Q: What does r2SCAN ΔSCF on HSE06 geometries give for an O atom (bonded to 2 Si at 1.64 to 1.65 Å with an angle of 136°; 3.5 Å from the defect's centre; 0.2 Å into the amorphous SiO2 from the interface) at a Si dangling bond (backed by three Si, a centre of the Pb family) (charge -1; 0.8 Å into the Si from the interface) in a stack of SiO2 on Si(001) (remark: atoms' shifts narrowly missed their lab check; one small model of the interface)?
A: The core-level O 1s binding-energy shift (relative to the same atom without the defect) is -0.74 eV.

Q: What does PBEsol ΔSCF on r2SCAN geometries give for Cu on Zn's site next to Ga on Zn's site in wurtzite ZnO in P63mc (charge 0, atom: O with 1 Ga at 1.83 Å, 2 Zn at 1.97 Å and 1 Cu at 2.38 Å, 1.8 Å from the defect) (remark: such values missed their lab check)?
A: The core-level O 1s binding-energy shift (relative to the perfect crystal) is 0.02 eV.

Q: What does HSE06 ΔSCF on r2SCAN geometries give for a Hf–vacancy defect pair (Hf_La–V_La) in hexagonal lanthanum oxide in P-3m1 (charge 0, on the O site with 4 La at 2.37 to 2.45 Å, atom: O with 1 O at 1.49 Å, 1 Hf at 2.23 Å and 2 La at 2.50 to 2.58 Å, part of the defect) (remark: such values missed their lab check)?
A: The core-level O 1s binding-energy shift (relative to the mean over O's sites in the perfect crystal) is 3.29 eV.

Task: estimate the r2SCAN ΔSCF on r2SCAN+rVV10 geometries result for an O atom (bonded to C and Si, and to Zr of the surface; accepting an H bond from O; one of 3 alike) of intact adsorbed Si(nPr)(OMe)3 on ZrO2(-111) (monoclinic, hydroxylated, bridging OH at 4.5 nm⁻²) (at a coverage of 0.75/nm²) (remark: not checked against measurements; a bond of the surface opens).
Answer: core-level O 1s binding-energy shift (relative to O bonded to C and Si in gaseous Si(nPr)(OMe)3) -0.36 eV, initial-state part of the O 1s shift (relative to O bonded to C and Si in gaseous Si(nPr)(OMe)3) 1.21 eV and final-state (screening) part of the O 1s shift (relative to O bonded to C and Si in gaseous Si(nPr)(OMe)3) -1.57 eV

Q: What does HSE06 ΔSCF on r2SCAN geometries give for a substitutional Au impurity at the Ti site in antiferrodistortive strontium titanate (charge +1, atom: O with 1 Au at 1.98 Å, 1 Ti at 2.01 Å and 4 Sr at 2.58 to 3.00 Å, 2.0 Å from the defect) (remark: such values missed their lab check)?
A: The core-level O 1s binding-energy shift (relative to the same site in the perfect crystal) is 0.59 eV and the core-level O 1s binding-energy shift (relative to the mean over O's sites in the perfect crystal) is 0.58 eV.

Task: estimate the r2SCAN ΔSCF on HSE06 geometries result for an O atom (bonded to 3 Al at 1.73 to 1.87 Å; 2.7 Å from the defect's centre; 5.7 Å into the amorphous Al2O3 from the interface) at an O vacancy (charge 0; 4.2 Å into the amorphous Al2O3 from the interface) in a stack of amorphous ZrO2 on amorphous Al2O3 (remark: atoms' shifts narrowly missed their lab check; one small model of the interface).
Answer: core-level O 1s binding-energy shift (relative to the same atom without the defect) -0.39 eV

Q: What does r2SCAN ΔSCF give for Nb on Mo's site next to O on S's site in 2H-MoS2 in P63/mmc (2H polytype, at the measured lattice, charge -1, atom: O with 2 Mo at 2.07 Å and 1 Nb at 2.08 Å, part of the defect) (remark: such values missed their lab check)?
A: The core-level O 1s binding-energy shift (relative to O on S's site at charge 0) is -0.59 eV, the initial-state part of the O 1s shift (relative to O on S's site at charge 0) is -0.67 eV and the final-state (screening) part of the O 1s shift (relative to O on S's site at charge 0) is 0.08 eV.

Q: What does HSE06 ΔSCF on r2SCAN geometries give for an O atom (neighbours Ga at 1.83 Å (which has 3 O), Ga at 1.87 Å (4 O), In at 2.22 Å (5 O); 2.12 Å from the defect) at an O vacancy holding one H (charge +1; as H on metal; the missing O was bonded to 1 In and 2 Ga; nearest metals Ga at 1.6 Å, Ga at 2.0 Å, In at 2.5 Å, Ga at 3.3 Å and Ga at 3.6 Å) in indium gallium oxide (amorphous, 1 In per 5 Ga) (remark: not checked against measurements; a learned potential made the glass; without the cell's charged background, about 0.2 eV higher per unit of positive charge)?
A: The core-level O 1s binding-energy shift (relative to its element's mean in the defect-free film) is 0.31 eV.

Q: What does r2SCAN ΔSCF give for an O atom (neighbours In at 2.06 Å (which has 6 O), In at 2.06 Å (5 O), In at 2.17 Å (6 O)) in indium gallium oxide (amorphous, 3 In per 1 Ga) (pristine, quenched model 8) (remark: not checked against measurements; a learned potential made the glass)?
A: The core-level O 1s binding-energy shift (relative to its element's mean in the defect-free film) is -0.55 eV.

Task: estimate the LAK ΔSCF on r2SCAN geometries result for an O atom (neighbours Ga at 1.84 Å (which has 4 O), Ga at 1.86 Å (4 O), Ga at 1.98 Å (3 O); 2.16 Å from the defect) at an O vacancy (charge 0; the missing O was bonded to 3 Ga; nearest metals Ga at 1.4 Å, Ga at 1.6 Å, Ga at 2.3 Å, Ga at 3.1 Å and Ga at 3.6 Å) in am-Ga2O3 (remark: not checked against measurements; a learned potential made the glass).
Answer: core-level O 1s binding-energy shift (relative to its element's mean in the defect-free film) 0.74 eV

Task: estimate the HSE06 ΔSCF on r2SCAN geometries result for an O atom (neighbours Ga at 1.81 Å (which has 4 O), In at 2.07 Å (6 O), In at 2.17 Å (5 O)) in amorphous In-Ga oxide (In:Ga = 1:1) (defect-free, quenched sample 5) (remark: not checked against measurements; a learned potential made the glass).
Answer: core-level O 1s binding-energy shift (relative to its element's mean in the defect-free film) -0.28 eV

Q: What does PBEsol ΔSCF on HSE06 geometries give for an O atom (bonded to 3 Hf at 2.01 to 2.09 Å; 2.4 Å from the defect's centre; 3.3 Å into the monoclinic HfO2 from the interface) at an O vacancy (charge 0; 2.5 Å into the monoclinic HfO2 from the interface) in a stack of monoclinic HfO2(001) on amorphous SiO2 (remark: atoms' shifts narrowly missed their lab check; one small model of the interface)?
A: The core-level O 1s binding-energy shift (relative to the same atom without the defect) is 0.03 eV, the initial-state part of the O 1s shift (relative to the same atom without the defect) is 0.14 eV and the final-state (screening) part of the O 1s shift (relative to the same atom without the defect) is -0.11 eV.

Q: What does HSE06 ΔSCF on r2SCAN geometries give for an O atom (neighbours In at 2.04 Å (which has 5 O), In at 2.12 Å (5 O), In at 2.27 Å (6 O), Zn at 2.35 Å (5 O); 2.58 Å from the defect) at an O vacancy (charge +2; the missing O was bonded to 3 In and 1 Zn; nearest metals Zn at 2.1 Å, In at 2.4 Å, In at 2.5 Å, In at 2.6 Å and In at 3.1 Å) in indium zinc oxide (amorphous, 5 In per 1 Zn) (remark: not checked against measurements; a learned potential made the glass; without the cell's charged background, about 0.2 eV higher per unit of positive charge)?
A: The core-level O 1s binding-energy shift (relative to its element's mean in the defect-free film) is 0.09 eV.

Q: What does PBEsol ΔSCF on r2SCAN+rVV10 geometries give for an O atom (in C4H10AlO3; bonded to O and C) of the adsorbed product of the step O-AlEt2* + O3 → O-AlEt(OOOEt)* (earlier: AlEt3 monomer binds at O-H and loses Et as C2H6) on hydroxylated α-cristobalite SiO2(101) (single silanols, 4.9 OH/nm²) (at a coverage of 0.61/nm²) (remark: not checked against measurements; the product may have lower forms)?
A: The core-level O 1s binding-energy shift (relative to O bonded to O in gaseous O3) is -2.99 eV.

Task: estimate the r2SCAN ΔSCF result for an O atom (neighbours Ga at 1.80 Å (which has 4 O), Zn at 1.94 Å (4 O), Zn at 1.98 Å (4 O)) in amorphous indium gallium zinc oxide with an atomic ratio of In:Ga:Zn = 1:3:2 (pristine, quenched model 8) (remark: not checked against measurements; a learned potential made the glass).
Answer: core-level O 1s binding-energy shift (relative to its element's mean in the defect-free film) -0.26 eV

Task: estimate the HSE06 ΔSCF on r2SCAN geometries result for an O atom (neighbours Ga at 1.82 Å (which has 4 O), Ga at 1.87 Å (4 O), In at 2.14 Å (5 O)) in indium gallium oxide (amorphous, 1 In per 2 Ga) (pristine, quenched model 7) (remark: not checked against measurements; a learned potential made the glass).
Answer: core-level O 1s binding-energy shift (relative to its element's mean in the defect-free film) -0.04 eV

Q: What does r2SCAN ΔSCF give for vanadium (V, which isn't a vacancy) on Ge's site in rutile GeO2 in P42/mnm (charge +1, atom: O with 1 V at 1.85 Å and 2 Ge at 1.92 to 1.95 Å, 1.9 Å from the defect) (remark: such values missed their lab check; less sure, as charge may have moved towards the hole)?
A: The core-level O 1s binding-energy shift (relative to the perfect crystal) is 0.15 eV and the final-state (screening) part of the O 1s shift (relative to the perfect crystal) is -0.66 eV.

Task: estimate the PBEsol ΔSCF on HSE06 geometries result for an O atom (bonded to 3 Hf at 2.00 to 2.20 Å; 2.7 Å from the defect's centre; 4.8 Å into the amorphous HfO2 from the SiO2/HfO2 interface nearest the channel's lower face) at interstitial H (charge -1; 3.7 Å into the amorphous HfO2 from the SiO2/HfO2 interface nearest the channel's lower face) in a stack of HfO2/SiO2/Si(110) (remark: atoms' shifts narrowly missed their lab check; one small model of the interface; includes a wider rearrangement of the stack).
Answer: core-level O 1s binding-energy shift (relative to the same atom without the defect) -0.09 eV, initial-state part of the O 1s shift (relative to the same atom without the defect) -0.04 eV and final-state (screening) part of the O 1s shift (relative to the same atom without the defect) -0.05 eV

Task: estimate the r2SCAN ΔSCF on HSE06 geometries result for an O atom (bonded to 3 Al at 1.75 to 2.01 Å; 3.2 Å from the defect's centre; 3.0 Å into the amorphous Al2O3 from the interface) at an O vacancy with added S (charge +2; 5.6 Å into the amorphous Al2O3 from the interface) in a stack of amorphous InGaZnO4 capped with amorphous Al2O3 (remark: atoms' shifts narrowly missed their lab check; one small model of the interface; includes a wider rearrangement of the stack).
Answer: core-level O 1s binding-energy shift (relative to the same atom without the defect) 0.47 eV

Task: estimate the r2SCAN ΔSCF result for an O atom (neighbours Ga at 1.84 Å (which has 4 O), Zn at 1.92 Å (4 O), Zn at 1.92 Å (4 O)) in gallium zinc oxide (amorphous, 1 Ga per 2 Zn) (pristine, quenched model 6) (remark: not checked against measurements; a learned potential made the glass).
Answer: core-level O 1s binding-energy shift (relative to its element's mean in the defect-free film) -0.37 eV

Q: What does r2SCAN ΔSCF give for an O atom (of a hydroxyl; neighbours In at 2.23 Å (which has 5 O), In at 2.24 Å (6 O), In at 2.27 Å (6 O); H at 0.987 Å; 0.99 Å from the defect) at two interstitial H from a split H2 (charge 0; as one H on metal and a hydroxyl; the metals nearest to either H are In at 1.8 Å, In at 2.6 Å, In at 2.6 Å, In at 2.6 Å and In at 2.7 Å) in amorphous indium gallium zinc oxide with an atomic ratio of In:Ga:Zn = 4:1:1 (remark: a learned potential made the glass)?
A: The core-level O 1s binding-energy shift (relative to its element's mean in the defect-free film) is 1.83 eV.

Task: estimate the r2SCAN ΔSCF on r2SCAN+rVV10 geometries result for an O atom (bonded to C and Al; accepting an H bond from N) of intact adsorbed AlMe2(OiPr) on TiN(111) with a complete NH monolayer at the would-be N positions (at a coverage of 1.08/nm²) (remark: not checked against measurements; an idealized termination; the hole is probably overscreened in this small cell).
Answer: core-level O 1s binding-energy shift (relative to O bonded to C and Al in gaseous AlMe2(OiPr), after adding the adsorbate-free surface's work function) -3.04 eV and final-state (screening) part of the O 1s shift (relative to O bonded to C and Al in gaseous AlMe2(OiPr), after adding the adsorbate-free surface's work function) -1.55 eV

Q: What does r2SCAN ΔSCF on r2SCAN+rVV10 geometries give for an O atom (bonded to C and Al, and to Cu of the surface; one of 2 alike) of intact adsorbed Al(OMe)3 on uncovered (111) face of copper (at a coverage of 1.14/nm²) (remark: not checked against measurements)?
A: The core-level O 1s binding-energy shift (relative to O bonded to C and Al in gaseous Al(OMe)3, after adding the adsorbate-free surface's work function) is -1.62 eV, the initial-state part of the O 1s shift (relative to O bonded to C and Al in gaseous Al(OMe)3, after adding the adsorbate-free surface's work function) is 1.18 eV and the final-state (screening) part of the O 1s shift (relative to O bonded to C and Al in gaseous Al(OMe)3, after adding the adsorbate-free surface's work function) is -2.80 eV.

Task: estimate the HSE06 ΔSCF result for an O atom (bonded to 3 Al at 1.72 to 1.83 Å; 2.3 Å from the defect's centre; 2.6 Å into the amorphous Al2O3 from the interface) at an O vacancy (charge 0; 4.2 Å into the amorphous Al2O3 from the interface) in a stack of amorphous Al2O3 capped with amorphous HfO2 (remark: atoms' shifts narrowly missed their lab check; one small model of the interface).
Answer: core-level O 1s binding-energy shift (relative to the mean line inside the amorphous Al2O3 without the defect) 0.17 eV